Simulation summary

optB88-vdW//rev-vdW-DF2 run on atomic B adsorbed on Ni/Si-terminated NiSi(111) (remark: the same calculation in rev-vdW-DF2 missed its lab check) finished: ΔE_form (ref. BH3(g) and H2(g)) = -0.76 eV
DFT-LDA run on polar o-ZrO2 with 6.25% of the cations replaced by C, unstressed, one Zr30C2O64 special quasi-random structure, single-domain, long axis labelled 1, positive 3 along the polarization relative to the fluorite parent phase (remark: not checked against measurements) finished: piezoelectric stress constant e33 = -0.95 C m⁻², piezoelectric stress constant e31 = -0.79 C m⁻², piezoelectric stress constant e32 = -1.14 C m⁻², piezoelectric stress constant e15 = -0.09 C m⁻², piezoelectric stress constant e24 = 0.63 C m⁻²
transition-state theory on r2SCAN+rVV10 run on amorphous HfO2 surface with an OH density of 6.7 nm⁻², tetrakis(tert-butoxo)hafnium adsorbed on a full inhibitor layer of butanethiol (bound by BuSH + OH* → C4H9S* + H2O; 3.3 per nm²), less one molecule per cell,, in-plane cell area 1.19 nm² (remark: not checked against measurements; crowded by its periodic images; one patch of a glass that a learned potential made; with estimated vibrations) finished: Arrhenius E_a for molecular desorption at 250 °C = 0.91 eV, log10 of the pre-exponential factor for molecular desorption in s⁻¹ at 250 °C = 20.8, log10 k_des (k_des in s⁻¹) for desorption of the intact molecule at 150 °C = 10.0, log10 k_des (k_des in s⁻¹) for desorption of the intact molecule at 250 °C = 12.1
transition-state theory on r2SCAN+rVV10 (no better than guessing on published processes) run on bare Si(100), with buckled dimers (p(2×2)) versus amorphous Si3N4 with 4.3 NH2 and 4.3 NH per nm², initial uptake of PH3 with no inhibitor, precursor pressure of 10 Pa (remark: this method missed its lab check on sticking probabilities; first steps on ideal surfaces, not a film's selectivity; one patch of a glass that a learned potential made; the limits are for a further step that takes 1 s or no time; the slab has a lower form; this approach missed its lab check on selectivity; uptake on Si3N4 may be too low; uptake on bare Si may be too low) finished: lower-bound log10 uptake selectivity (rate on bare Si over rate on Si3N4) at 400 °C = 9.8, lower-bound log10 uptake selectivity (rate on bare Si over rate on Si3N4) at 500 °C = 7.5, lower-bound log10 uptake selectivity (rate on bare Si over rate on Si3N4) at 600 °C = 5.3, log10 uptake rate ratio (bare Si/Si3N4, 400 °C, upper bound) = 16.8, log10 uptake rate ratio (bare Si/Si3N4, 500 °C, upper bound) = 16.7, log10 uptake rate ratio (bare Si/Si3N4, 600 °C, upper bound) = 15.9
r2SCAN meta-GGA run on amorphous In-Ga-Zn oxide (In:Ga:Zn = 2:1:3), O atom (neighbours Ga at 1.79 Å (which has 4 O), In at 2.15 Å (6 O), In at 2.16 Å (6 O); 3.67 Å from the defect) at an O vacancy (charge 0; the missing O was bonded to 1 In and 2 Zn; nearest metals In at 1.2 Å, Zn at 2.3 Å, Zn at 2.4 Å, In at 3.0 Å and Zn at 3.1 Å) (remark: not checked against measurements; a learned potential made the glass; includes a lasting rearrangement of the glass; with the core hole its sign may differ) finished: initial-state O 1s core-level shift (CLS) from the mean O binding energy in the defect-free film = -0.13 eV, initial-state ΔBE(O 1s) vs. the same atom without the defect = -0.61 eV
r2SCAN meta-GGA run on interstitial H in amorphous InGaZnO4 of low density (5.53 g/cm³), charge -1, as a hydroxyl whose O is bonded to Ga at 1.92 Å, Ga at 1.92 Å, with the next O 1.97 Å from H (remark: a learned potential made the glass; this method's wavenumbers just missed their lab check) finished: ω(O-H), harmonic stretch = 3416 1/cm, O–H distance = 0.983 angstrom, H Bader charge = 0.62 e
B2GP-PLYP-D3(BJ)//ωB97X-D3(BJ) run on gaseous RuS3, name: ruthenium trisulfide (remark: not checked against measurements; spin-contaminated) finished: first vertical ionization energy = 9.66 eV, EA_v = 2.19 eV
DFT (PBEsol) run on Li1 Pt1 in P-6m2 (remark: not checked against measurements) finished: product of bulk resistivity and electron mean free path for current along a, with constant mean free path = 7.27 ×10⁻¹⁶ Ω m², resistivity–mean free path product for transport along c, constant-λ approximation = 29.3 ×10⁻¹⁶ Ω m², directionally averaged resistivity–mean free path product, constant-λ approximation = 9.70 ×10⁻¹⁶ Ω m²
r2SCAN ΔSCF run on wurtzite GaN in P63mc, As on N's site next to As on N's site, charge +2, atom: As with 4 Ga at 2.31 to 2.49 Å and 1 As at 2.55 Å, part of the defect (remark: such values missed their lab check; less sure, as charge may have moved towards the hole) finished: As 3d core-level binding energy shift relative to substitutional As on the Ga site in charge state +2 = -3.18 eV, final-state screening term in ΔE_B(As 3d) relative to As_Ga(q = +2) = -0.27 eV
transition-state theory on optB88-vdW//r2SCAN+rVV10 run on a-Si3N4 surface bearing 4.3 NH2 groups and 4.3 NH groups per nm², HfI4 adsorbed on a full inhibitor layer of acetylacetone (enol) (bound by Hacac + NH2* → C5H7O2* + NH3; 3.4 per nm²), less one molecule per cell,, in-plane cell area 1.16 nm², pressure of the gas 10 Pa (remark: not checked against measurements; one patch of a glass that a learned potential made; the slab has a lower form; with estimated vibrations) finished: base-10 logarithm of the equilibrium fractional coverage of the intact adsorbate at 250 °C, without reactions = 0.0
rev-vdW-DF2//r2SCAN+rVV10 run on otherwise H-covered 4H-SiC(0001) with bilayer steps, reaction SiH2(g) → SiH2* (addition to dangling bonds; one Si atom bonds to the bare site) at a bare C atom at a step's edge, a neighbouring C bears H, 2.62 nm² cell (remark: not checked against measurements; a structure isn't fully relaxed) finished: reaction energy with the separated reactants as the zero of energy, to the product = -3.00 eV
scalar-relativistic ωB97M-V run on single gas-phase pair of neutral O and Ni atoms, energies in the center-of-mass system, collision at zero impact parameter, lowest state found (remark: not checked against measurements) finished: distance of closest approach at 1000 eV = 0.3828 angstrom, distance of closest approach at 3000 eV = 0.2392 angstrom